PET-OMat-S (machine-learned potential) predicts that tetragonal Fe2Pt3Ni (space group No. 123) has an energy of formation of -0.20 eV per atom.

LDA gives a neutral Ti vacancy (14-fold site) in Ti4ZnN2 (space group Cmcm) (42-atom cell) a density of states within about 0.4 eV of the Fermi level of 0.547 states/eV per atom.

HSE06 gives Ge substituting for Sc (site 1 of 2) in Y3ScO6 (space group R-3) (1 in 4) a lattice constant a of 9.432 Å, a lattice constant c of 10.89 Å, a mean distance from the doped site to its 6 nearest neighbours of 2.085 Å and a change in volume per atom of -0.254 %.

PBEsol gives cubic Mg4HfZr3Rh4Ga4 (space group No. 215) (remark: doubtful: the k-mesh, or the interpolation on it, may be too coarse) a reflectance at 589 nm of 48.03 %, a refractive index at 589 nm of 3.341 and an extinction coefficient at 589 nm of 2.621.

MS1 predicts that the (11-20) face of trigonal MgZn3S3Se (space group No. 156) (7.8 Å slab) (remark: doubtful: it includes the strain energy of another functional's geometry) has a surface energy of 0.42 J/m².

SCAN+rVV10 gives trigonal In2Al4P3Sb3 (space group No. 156) a calculated gap between filled and empty levels of 0.000 eV.

PBEsol gives a neutral vacant Fe site in tetragonal FeRhNi6 (space group No. 123) (32-atom supercell, referenced to the pure elements) a defect formation energy of 1.76 eV.

GAM predicts that ZrHf2Ta2Co (space group I-4m2) (remark: doubtful) has a largest spin moment on one atom of 0.944 μB.

HSE06 gives the (001) face of tetragonal Pt8Ni (space group No. 139) (7.7 Å slab) a net moment of 0.28 μB per atom.

HSE12 predicts that a 2D form of monoclinic Pt3TeS2Se3 (space group No. 8) (1-layer slab) has a calculated smallest direct gap of 2.150 eV.

HSE06 predicts that Lu at the Nb position in fergusonite LaNbO4 (space group No. 15) (1-in-4 replacement) has a lattice constant a of 7.421 Å, a lattice constant b of 11.57 Å, a lattice constant c of 5.276 Å, a mean distance from the doped site to its 4 nearest neighbours of 2.160 Å and a change in volume per atom of 1.915 %.

HSE06 predicts that the (110) face of monoclinic MgTl2Cl4 (space group No. 12) (10.8 Å slab) has a mean distance to the nearest neighbour of 2.602 Å, a distance between the film's outermost nuclei of 9.997 Å and a shortest distance between two atoms of 2.410 Å.

PET-OMAD-S (machine-learned potential) predicts that BeAg2Cl4 (space group I-42m) has an elastic constant C44 of 4.70 GPa, a highest zone-centre vibration of the computed cell of 539.5 cm⁻¹, a Poisson's ratio (Hill average) of 0.426, a longitudinal speed of sound in a polycrystal of 2.609 km/s, a transverse speed of sound in a polycrystal of 0.937 km/s and an elastic Debye temperature of 108.8 K.

PBEsol gives tetragonal Sc3Ir2Zn (space group No. 123) a bulk modulus of 132 GPa.

r2SCAN gives the (110) face of tetragonal Sc4Pd5Ag (space group No. 123) (9.3 Å slab) a surface energy of 1.24 J/m².

LDA gives a 2D form of orthorhombic BiSF (space group No. 62) (3 layers thick) an ionization potential of 6.25 eV.

r2SCAN predicts that Sb at the Sn position in a sheet of SnO2 (1-in-12 replacement) (remark: doubtful) has a net spin moment of the cell of 0.500 μB and a largest spin moment on one atom of 0.093 μB.

rev-vdW-DF2 gives a 2D form of monoclinic In2Ga4Te3Se3 (space group No. 8) (2 layers thick) (remark: doubtful) an ionization potential of 5.52 eV.

r2SCAN predicts that tetragonal Ba2Ag3GaSn4 (space group No. 115) has a lattice constant a of 4.771 Å and a lattice constant c of 11.76 Å.

PBEsol+DMFT gives Nb substituting for Si in Heusler MnCo2Si (space group Fm-3m) (1 in 8) a largest lasting moment of a d shell in the paramagnet of 3.387 μB and a largest instantaneous moment of a d shell of 3.568 μB.

r2SCAN gives a neutral Ru vacancy (next to 4 Al, 2 Nb and 2 Ti) in TiNb2Ru6Al3 (space group I4/mmm) (24-atom cell) a mean outward shift of the defect site's first shell of neighbours of -0.009 Å and a largest shift of a host atom of 0.055 Å.

LAK predicts that orthorhombic BaPtGaSnGe (space group No. 39) has a density of states within about 0.4 eV of the Fermi level of 0.336 states/eV per atom.

r2SCAN predicts that orthorhombic La2Pt4AlSi3 (space group No. 21) has a density of states within about 0.4 eV of the Fermi level of 0.510 states/eV per atom.

r2SCAN predicts that monoclinic Cd4HgS2Te3 (space group No. 8) has a hole mass (harmonic mean over directions) of 0.192 m_e.